Computed values

According to PBEsol on HSE06 geometries, Ga on As's site in zinc-blende GaAs (space group F-43m) (charge -1, spin 1/2, about C3v symmetry, nucleus: As with 4 Ga at 2.45 to 2.46 Å, 4.1 Å from the atom with the most spin, mean of 3 alike) has a quadrupole coupling eQVzz/h of ⁷⁵As of 15.1 MHz and a net spin on the atom (in its Voronoi cell) of 0.042 electrons.